{"compound": "ScPS4", "space_group": "P21/c, no. 14", "system": "scheme: MBD-FI, parts: chains", "method": "HSE06 without dispersion (on r2SCAN+rVV10's structures)", "binding energy of chains in HSE06 without a dispersion term [meV/Å]": -29}